rigid-ion Morse (force field) run on BaSr2NiO4 [C2/c, monoclinic] finished: softest optical mode frequency at q = 0 (negative if unstable) = 17.32 cm⁻¹
DFT-r2SCAN run on orthorhombic ZnSiN2, biaxial ε∥ = -0.5%, (001) plane finished: softest optical mode frequency at q = 0 (negative if unstable) = 146.1 cm⁻¹, mean electronic dielectric constant ε∞ = 4.785, isotropically averaged refractive index n(λ → ∞) = 2.188; vs measured: ZnSiN2 (Pna21): refractive index 2.179 (film, at 676.4 nm, in the basal plane, TE min guided mode, assumed to be n_x)